First-principles data

According to r2SCAN+rVV10, C6H17NO2P2 (P-1) has a C45 of 0.7 GPa, a C46 of -0.8 GPa and a C56 of 0.3 GPa. At the r2SCAN shifted to the HSE06 gap level, RbCr5S8 (C2/m) shows a calculated absorption edge offset above E_g of 0.16 eV, an optical absorption edge at 10 μm⁻¹ (direct transitions only) of 2.48 eV, an optical absorption coefficient for vertical transitions at a wavelength of 589 nm of 0.63 per μm and an ideal solar cell efficiency for a 0.5 μm thick absorber with direct absorption only of 18.4 %. According to r2SCAN, Sr4CuAu3 (Pmm2) has a L* (CIELAB colour) of 76, an a* value of 2, a colour coordinate b* of 9 and a CIELAB chroma C* of 9. According to r2SCAN, Ta5HfC5 (C2/m) has a shear modulus of 184 GPa, a Young's modulus of 455 GPa, a Poisson ratio of 0.24, a ρ of 14.2 g/cm³, a K of 290 GPa and a Ranganathan–Ostoja-Starzewski anisotropy index of 0.21.